Simulation summary

thermal ALD of TiSi2 on Si-terminated C54-TiSi2(111) from Ti(N(CH3)2)4, then SiH4 (doses: 10 Pa for 2 s then 100 Pa for 10 s, with 5 s purges) was studied in a mean-field microkinetic model on r²SCAN+rVV10//rev-vdW-DF2 (worse than guessing on published processes) (remark: this model missed its lab check; growth from the precursor alone may be false; the model has no sink for the precursor's carbon, so any that stays limits growth; saturation is unsure, as dense layers rebuild the surface; no growth of TiSi2, with solid SiC favoured; that may be false, as this functional puts deposition too far uphill), where its net Si growth per cycle (100 °C) equals 0.0058 atoms/nm².